When the reaction O-H* + HfCl4 → O-HfCl3* + HCl at a full inhibitor layer of HCOOH (bound by HCOOH + OH* → CHO2* + H2O; 6.7 per nm²), less one molecule per cell, on amorphous HfO2 with 6.7 OH per 100 Å² of surface (1.19 nm² supercell, gas pressure 10 Pa) is calculated with transition-state theory on optB88-vdW//r2SCAN+rVV10 (remark: not checked against measurements; from a constrained structure, not a true saddle; one patch of a glass that a learned potential made; other bonds change too; with estimated vibrations), the log10(r_net / s⁻¹) per site at 150 °C, competing reactions neglected is -14.3, the log10(r_net / s⁻¹) per site at 250 °C, competing reactions neglected is -11.0 and the log10(r_net / s⁻¹) per site at 350 °C, competing reactions neglected is -9.4. When a Zn atom (bonded to 4 O; 3.06 Å from the defect) at an O vacancy (charge 0; the missing O was bonded to 3 In and 1 Ga; nearest metals In at 1.3 Å, Ga at 2.0 Å, In at 2.4 Å, In at 2.5 Å and Zn at 3.1 Å) in amorphous multicomponent oxide with In, Ga and Zn cations in a mole ratio of 1:2:1 is calculated with LAK on r2SCAN geometries (remark: such values missed their lab check; a learned potential made the glass; the sign means little, as η is near 1), the nuclear quadrupole coupling constant C_Q of ⁶⁷Zn is 19.0 MHz.